Computed values

| crystal | symmetry | theory | remark | result |
|---|---|---|---|---|
| Ba2HfSe4 | I4/mmm | PET-OMAD-S+D3(BJ) (machine-learned potential) | - | G_VRH 25.97 GPa; VRH Young's modulus 67.56 GPa; elastic constant C11 123.4 GPa; elastic constant C12 20.38 GPa; elastic constant C13 27.75 GPa; elastic constant C33 110.3 GPa |
| MgPb4Te3SSe | Cm | PET-OMAD-S (machine-learned potential) | - | G_VRH 21.17 GPa; VRH Young's modulus 54.70 GPa; maximum phonon frequency at Γ (simulation cell) 188.6 cm-1; excess enthalpy over a mechanical mixture of C2/m MgPb4S4Se and C2/m MgPb4Te4Se 13.64 meV/atom; ν (Hill average) 0.292; speed of sound (longitudinal, polycrystalline) 3.064 km/s |
| In4AlGaAs4Sb2 | P1 | PET-OMAD-S (machine-learned potential) | - | G_VRH 25.03 GPa; VRH Young's modulus 64.71 GPa; maximum phonon frequency at Γ (simulation cell) 328.0 cm-1; excess enthalpy over a mechanical mixture of Cm In2AlAs2Sb and Cm In2GaAs2Sb 0.324 meV/atom; ν (Hill average) 0.293; HV (empirical estimate) 3.780 GPa |
| ZrAg2In | P2/m | PET-OMat-S (machine-learned potential) | - | G_VRH 27.70 GPa; VRH Young's modulus 74.48 GPa; ν (Hill average) 0.344; speed of sound (longitudinal, polycrystalline) 3.702 km/s; vt (polycrystal) 1.804 km/s; elastic Debye temperature θD 220.2 K |
| ordered Sc0.5Ga0.25Al0.25N | P4/mmm | PET-MAD-S 1.6 (machine-learned potential) | - | G_VRH 164.6 GPa; VRH Young's modulus 392.5 GPa; elastic constant C11 473.1 GPa; elastic constant C12 51.40 GPa; elastic constant C13 126.1 GPa; elastic constant C33 363.8 GPa |
| ordered Cs0.5Rb0.5InCl3 | Cm | PET-OMAD-S+D3(BJ) (machine-learned potential) | - | G_VRH 4.31 GPa; VRH Young's modulus 11.35 GPa; ν (Hill average) 0.316; speed of sound (longitudinal, polycrystalline) 2.182 km/s; vt (polycrystal) 1.133 km/s; elastic Debye temperature θD 118.1 K |
| In3Ga2AlAs6 | P3m1 | PET-MAD-S 1.6 (machine-learned potential) | - | G_VRH 31.56 GPa; VRH Young's modulus 80.66 GPa; elastic constant C11 104.1 GPa; elastic constant C12 42.96 GPa; elastic constant C13 30.12 GPa; elastic constant C33 131.1 GPa |
| PtIr | Pmmn | PET-OMAD-S (machine-learned potential) | - | G_VRH 145.5 GPa; VRH Young's modulus 376.0 GPa; ν (Hill average) 0.292; speed of sound (longitudinal, polycrystalline) 4.728 km/s; vt (polycrystal) 2.564 km/s; elastic Debye temperature θD 349.1 K |
| CaPd2Ag4 | I4/mmm | PET-OMAD-S (machine-learned potential) | - | G_VRH 33.39 GPa; VRH Young's modulus 90.59 GPa; elastic constant C11 138.0 GPa; elastic constant C12 106.6 GPa; elastic constant C13 69.41 GPa; elastic constant C33 181.6 GPa |
| Ta3Ru | Pm-3n | PET-OMAD-S (machine-learned potential) | - | G_VRH 102.1 GPa; VRH Young's modulus 265.6 GPa; elastic constant C11 409.7 GPa; elastic constant C12 127.3 GPa; elastic constant C44 82.06 GPa; ν (Hill average) 0.300 |
| Hf2Sn3S4Se6 | P3m1 | PET-OMat-S+D3(BJ) (machine-learned potential) | - | G_VRH 18.83 GPa; VRH Young's modulus 48.11 GPa; elastic constant C11 118.1 GPa; elastic constant C12 31.97 GPa; elastic constant C13 14.02 GPa; elastic constant C33 33.30 GPa |
| CsNaMoCl6 | P312 | MACE-MPA-0 (machine-learned potential) | - | G_VRH 3.22 GPa; VRH Young's modulus 8.76 GPa; elastic constant C11 15.70 GPa; elastic constant C12 9.82 GPa; elastic constant C13 8.18 GPa; elastic constant C33 12.07 GPa |
| LiTiRhSn | F-43m | PET-OMAD-S (machine-learned potential) | - | G_VRH 54.69 GPa; VRH Young's modulus 144.1 GPa; elastic constant C11 175.6 GPa; elastic constant C12 108.8 GPa; elastic constant C44 76.12 GPa; ν (Hill average) 0.317 |
| AgPd5Al4 | P4/mmm | PET-OMat-S (machine-learned potential) | - | G_VRH 42.77 GPa; VRH Young's modulus 116.2 GPa; elastic constant C11 169.4 GPa; elastic constant C12 118.8 GPa; elastic constant C13 123.8 GPa; elastic constant C33 157.6 GPa |
| Al4GeO8 | C2/m | rigid-ion Morse (force field) | - | G_VRH 97.64 GPa; VRH Young's modulus 252.1 GPa; ν (Hill average) 0.291; speed of sound (longitudinal, polycrystalline) 8.969 km/s; vt (polycrystal) 4.870 km/s; elastic Debye temperature θD 761.9 K |
| AgTaO3 (silver tantalate) | R-3c | DFT-PBEsol | - | G_VRH 72.64 GPa; VRH Young's modulus 194.2 GPa; elastic constant C11 310.1 GPa; elastic constant C12 129.1 GPa; elastic constant C13 158.7 GPa |
| Ti3N4 | R-3m | PET-OMAD-S (machine-learned potential) | - | G_VRH 80.15 GPa; VRH Young's modulus 215.1 GPa; elastic constant C11 413.1 GPa; elastic constant C12 192.9 GPa; elastic constant C13 143.8 GPa; elastic constant C33 298.8 GPa |
| Sn2Ge7CSi2 | P1 | SevenNet-0 (machine-learned potential) | - | G_VRH 16.13 GPa; VRH Young's modulus 43.95 GPa; maximum phonon frequency at Γ (simulation cell) 591.3 cm-1; ν (Hill average) 0.362; speed of sound (longitudinal, polycrystalline) 3.859 km/s; vt (polycrystal) 1.792 km/s |
| CaAu2AgZn2 | P-3m1 | MACE-MPA-0 (machine-learned potential) | - | G_VRH 23.09 GPa; VRH Young's modulus 61.01 GPa; elastic constant C11 116.8 GPa; elastic constant C12 64.71 GPa; elastic constant C13 38.04 GPa; elastic constant C33 54.53 GPa |
| Cs2MoF5 | P4/mmm | PET-OMat-S (machine-learned potential) | not the ground state | G_VRH 9.90 GPa; VRH Young's modulus 25.39 GPa; elastic constant C11 28.55 GPa; elastic constant C12 5.91 GPa; elastic constant C13 8.67 GPa; elastic constant C33 98.32 GPa |
| FeLa2TiO6 | P2_1/c | SevenNet-l3i5 (machine-learned potential) | - | G_VRH 46.51 GPa; VRH Young's modulus 125.1 GPa; ν (Hill average) 0.345; speed of sound (longitudinal, polycrystalline) 5.631 km/s; vt (polycrystal) 2.740 km/s; elastic Debye temperature θD 391.8 K |
| NbMo3Pd8 | C2/m | PET-OMat-S (machine-learned potential) | - | G_VRH 82.88 GPa; VRH Young's modulus 218.0 GPa; ν (Hill average) 0.315; speed of sound (longitudinal, polycrystalline) 5.257 km/s; vt (polycrystal) 2.730 km/s; elastic Debye temperature θD 366.2 K |
| SrZrCu2Zn2 | P-3m1 | PET-OMAD-S (machine-learned potential) | - | G_VRH 27.28 GPa; VRH Young's modulus 71.63 GPa; elastic constant C11 133.6 GPa; elastic constant C12 52.93 GPa; elastic constant C13 30.33 GPa; elastic constant C33 94.02 GPa |
| CuTaGe | I4/mmm | PET-OMat-S (machine-learned potential) | - | G_VRH 78.16 GPa; VRH Young's modulus 203.4 GPa; elastic constant C11 271.3 GPa; elastic constant C12 128.7 GPa; elastic constant C13 120.2 GPa; elastic constant C33 256.2 GPa |
| ScMn5 | F-43m | DFT-HSE06 | not the ground state; doubtful | G_VRH 31.41 GPa; VRH Young's modulus 78.79 GPa; elastic constant C11 99.25 GPa; elastic constant C12 30.51 GPa; elastic constant C44 29.58 GPa; ν (Hill average) 0.254 |
| AgLi2LaP2 | P-3m1 | PET-OMat-S+D3(BJ) (machine-learned potential) | - | G_VRH 22.44 GPa; VRH Young's modulus 61.03 GPa; elastic constant C11 132.3 GPa; elastic constant C12 42.90 GPa; elastic constant C13 39.92 GPa; elastic constant C33 143.9 GPa |
| MgZn2SeTe2 | P3m1 | PET-MAD-S 1.6 (machine-learned potential) | - | G_VRH 19.89 GPa; VRH Young's modulus 51.93 GPa; elastic constant C11 75.25 GPa; elastic constant C12 28.67 GPa; elastic constant C13 26.37 GPa; elastic constant C33 87.74 GPa |
| M-type lutetium tantalate | C2/c | DFT-r2SCAN | - | G_VRH 79.70 GPa; VRH Young's modulus 207.3 GPa; ν (Hill average) 0.300; speed of sound (longitudinal, polycrystalline) 5.353 km/s; vt (polycrystal) 2.859 km/s |
| In3Ga2AlN6 | Pmm2 | PET-OMat-S (machine-learned potential) | - | G_VRH 75.94 GPa; VRH Young's modulus 193.6 GPa; ν (Hill average) 0.275; HV (empirical estimate) 11.47 GPa; speed of sound (longitudinal, polycrystalline) 6.349 km/s; vt (polycrystal) 3.539 km/s |
| CsSnAlF6 | P1 | PET-MAD-S 1.6+D3(BJ) (machine-learned potential) | - | G_VRH 12.54 GPa; VRH Young's modulus 32.48 GPa; ν (Hill average) 0.295; speed of sound (longitudinal, polycrystalline) 3.191 km/s; vt (polycrystal) 1.720 km/s; elastic Debye temperature θD 221.9 K |
| ordered In0.5Al0.5BP2 | Pmm2 | PET-OMat-S (machine-learned potential) | - | G_VRH 57.99 GPa; VRH Young's modulus 145.7 GPa; ν (Hill average) 0.256; HV (empirical estimate) 8.757 GPa; speed of sound (longitudinal, polycrystalline) 7.098 km/s; vt (polycrystal) 4.064 km/s |
| AlB3P4 | Cm | DFT-PBEsol | - | G_VRH 100.7 GPa; VRH Young's modulus 241.2 GPa; maximum phonon frequency at Γ (simulation cell) 725.3 cm-1; excess enthalpy over a mechanical mixture of P63mc BP and P63mc AlP 242.4 meV/atom; ν (Hill average) 0.198; HV (empirical estimate) 15.20 GPa |